{"formula": "first transition state in the aqueous cleavage of the Si-O bond of Si(OH)3-OC2H5 (a cluster model of deposited SiO2) by F⁻", "case": "3 further explicit waters, etchant at 1 mol/L, associative path; at this point: Si-F forms", "xc": "ωB97M-V/SMD//B3LYP-D4", "Si-O Wiberg bond order (bond to the leaving group)": 0.63, "intrinsic atomic orbital (IAO) charge on the Si center [e]": 1.89, "intrinsic atomic orbital (IAO) charge of the departing oxygen [e]": -0.79, "WBI of the forming Si–F bond": 0.25}
{"formula": "an isolated pair of neutral Ir and Tl atoms", "case": "lowest electronic state found, relative to the separate atoms", "xc": "scalar-relativistic MP2", "remark": "not checked against measurements", "E_int at R = 0.45 Å [eV]": 8153.1, "E_int at R = 1 Å [eV]": 362.5, "E_int at R = 1.1 Å [eV]": 231.8}
{"formula": "antiparallel bilayer of SnS2 on H-MoTe2 midway between AbA BaC and AbA CbA stacking", "case": "sites lettered from the bottom, anions in capitals, strained to a common lattice", "xc": "optB86b-vdW", "remark": "not checked against measurements; rough, as the gap is nearly or fully closed; sensitive to the choice of valence shells", "ΔE relative to AbA BaC stacking [meV per unit cell]": 24.97, "distance from the top atomic plane of the lower layer to the bottom atomic plane of the upper layer [Å]": 3.290}
{"formula": "amorphous InGaZnO4", "case": "Ga atom (bonded to 4 O; to 5 O without the defect; 2.30 Å from the defect) at an O vacancy (charge +2; the missing O was bonded to 1 In, 1 Ga and 1 Zn; nearest metals Ga at 2.3 Å, In at 2.5 Å, Zn at 2.7 Å, Ga at 2.7 Å and Ga at 3.2 Å)", "xc": "r2SCAN", "remark": "such values missed their lab check; a learned potential made the glass", "⁷¹Ga quadrupolar coupling constant C_Q [MHz]": 15.6, "asymmetry parameter of the nuclear quadrupole interaction": 0.64}
{"formula": "periclase (magnesia)", "case": "substitutional Ag impurity at the Mg site, charge -1, no free-carrier scattering, 1e20 defects/cm³", "xc": "PBEsol (partly with r²SCAN force constants) + T-matrix and Boltzmann transport", "remark": "the same calculation in r2SCAN missed its lab check on dopants that give free carriers; the defect's scattering is probably a little low", "κ_lat at 300 K with the defect modeled as a pure force-constant perturbation [W/m-K]": 42.6}
{"formula": "amorphous In-Ga-Zn oxide (In:Ga:Zn = 3:1:1)", "case": "O atom (bonded to 1 In and 3 Zn; 3.84 Å from the defect) at interstitial H (charge -1; as a hydroxyl; nearest metals Zn at 2.3 Å, Zn at 2.4 Å, Ga at 2.5 Å, Ga at 2.6 Å and In at 2.6 Å)", "xc": "LAK on r²SCAN geometries", "remark": "such values missed their lab check; a learned potential made the glass; it may ionize in a larger cell; metals trap two of the electrons, and in HSE06 such forms are almost never as stable as charge +1", "¹⁷O NMR quadrupolar coupling parameter C_Q [MHz]": 3.13}
{"formula": "carborundum (SiC)", "sg": "P63mc, hexagonal", "case": "Cu_Si at the C-core 90° Shockley partial in the basal plane, 4H polytype, Burgers vector 1/3⟨1-100⟩, line along ⟨11-20⟩, glide plane (0001), core structure: glide set, with the double-period reconstruction, one defect per 12.3 Å of line", "xc": "HSE06 on r²SCAN geometries", "remark": "the same calculation in r2SCAN missed its lab check in Si", "dislocation binding energy for a Fermi level 0.49 eV above the valence band maximum, positive if attractive [eV]": 1.70, "dislocation binding energy for a Fermi level 2.91 eV above the valence band maximum, positive if attractive [eV]": 1.07}
{"formula": "gas-phase reaction BBr3(PH3) → BBr3 + PH3", "xc": "a collision-limit estimate on CCSD(T)//PBE0-D3(BJ)", "remark": "not checked against measurements", "log10 of an upper bound on the high-pressure rate constant in s⁻¹ at 200 °C": 12.8}